DFT results

| crystal | system | theory | remark | result |
|---|---|---|---|---|
| bare TiN(100) | reaction Si2Cl6 → SiCl3* + SiCl3*, 1.16 nm² cell, gas at 10 Pa | transition-state theory on optB88-vdW//r2SCAN+rVV10 | r2SCAN+rVV10 missed its lab check on sticking probabilities; the adsorbed molecule has a nearly broken bond; the product can fall back, so it assumes a further step that takes 1 s | log10 of the net rate per site in s⁻¹ at 250 °C, ignoring competing reactions 0.4; log10 of the net rate per site in s⁻¹ at 350 °C, ignoring competing reactions 0.3 |
| a-HfO$_{2}$ with an OH site density of 6.7 sites/nm² | reaction O-[C2H6ClSi]* + Hf(NMe2)4 → O-Hf(NMe2)3* + [C2H6ClSi]NMe2 (Hf(NMe2)4 = tetrakis(dimethylamido)hafnium) at a full inhibitor layer of dichlorodimethylsilane (bound by SiMe2Cl2 + H* → SiC2H6Cl* + HCl; 3.3 per nm²), A = 1.19 nm², P = 10 Pa | transition-state theory on r2SCAN+rVV10 | not checked against measurements; a higher saddle may lie on the way; an unconfirmed saddle; one patch of a glass that a learned potential made; other bonds change too; the separated products may be too high; with estimated vibrations | log10 of the net rate per site in s⁻¹ at 150 °C, ignoring competing reactions -15.5; log10 of the net rate per site in s⁻¹ at 250 °C, ignoring competing reactions -13.4; log10 of the net rate per site in s⁻¹ at 350 °C, ignoring competing reactions -12.0 |
| clean (111) surface of copper | reaction Ru(tmm)(CO)3 → Ru(CO)3* + tmm* (Ru(tmm)(CO)3 = tricarbonyl(trimethylenemethane)ruthenium) at a full inhibitor layer of butanoic acid (bound by nPrCOOH → C4H7O2* + ½ H2; 6.1 per nm²), less one molecule per cell,, A = 1.48 nm², P = 10 Pa | transition-state theory on r2SCAN+rVV10 | not checked against measurements; an unconfirmed saddle; the inhibitors move aside, over an unknown barrier; the product can fall back, so it assumes a further step that takes 1 s; with estimated vibrations | log10 of the net rate per site in s⁻¹ at 150 °C, ignoring competing reactions -23.1; log10 of the net rate per site in s⁻¹ at 250 °C, ignoring competing reactions -21.2; log10 of the net rate per site in s⁻¹ at 350 °C, ignoring competing reactions -19.9 |
| amorphous SiO2 with 4.1 OH per nm² | reaction O-H* + HfCl4 → O-HfCl3* + HCl at a full inhibitor layer of (dimethylamino)dimethyl(octyl)silane (bound by SiMe2(nOct)(NMe2) + H* → SiC10H23* + C2H7N; 2.8 per nm²), 1.45 nm² cell, gas at 10 Pa | transition-state theory on optB88-vdW//r2SCAN+rVV10 | not checked against measurements; one patch of a glass that a learned potential made; the slab has a lower form; with estimated vibrations | log10 of the net rate per site in s⁻¹ at 150 °C, ignoring competing reactions -19.9; log10 of the net rate per site in s⁻¹ at 250 °C, ignoring competing reactions -16.3; log10 of the net rate per site in s⁻¹ at 350 °C, ignoring competing reactions -13.8 |
| 0.50 ML O/W(110) in the (2×1) phase (3-fold hollow sites) | reaction C3H9Si* → CH3* + C2H6Si* at a full inhibitor layer of (dimethylamino)trimethylsilane (bound by SiMe3(NMe2) → SiC3H9* + C2H6N*; 1.2 per nm²), 1.70 nm² surface unit cell | transition-state theory on optB88-vdW//r2SCAN+rVV10 | r2SCAN+rVV10 missed its lab check on layers' densities and losses; faster ways of decomposing weren't searched; the product can fall back, so it assumes a further step that takes 1 s; the products may lie far above their lowest places; with estimated vibrations | log10 of the net rate per site in s⁻¹ at 150 °C, ignoring competing reactions -9.4; log10 of the net rate per site in s⁻¹ at 250 °C, ignoring competing reactions -7.4; log10 of the net rate per site in s⁻¹ at 350 °C, ignoring competing reactions -6.3; log10 of the net rate per site in s⁻¹ at 450 °C, ignoring competing reactions -5.5 |
| bare Ru(0001) | reaction TiBr4 → TiBr4* (between the inhibitors) at a full inhibitor layer of (dimethylamino)trimethylsilane (bound by SiMe3(NMe2) → SiC5H14N* + ½ H2; 1.9 per nm²), 1.57 nm² cell, gas at 10 Pa | transition-state theory on rev-vdW-DF2//r2SCAN+rVV10 | not checked against measurements; from a constrained structure, not a true saddle; other bonds change too; the adsorbed precursor is ionized, so this holds only at about one per cell; the inhibitors move aside, over an unknown barrier; the product can fall back, so it assumes a further step that takes 1 s; the top may be a constrained point on the way into the layer; with estimated vibrations | log10 of the net rate per site in s⁻¹ at 250 °C, ignoring competing reactions 3.8; log10 of the net rate per site in s⁻¹ at 400 °C, ignoring competing reactions 2.3; log10 of the net rate per site in s⁻¹ at 550 °C, ignoring competing reactions -0.5 |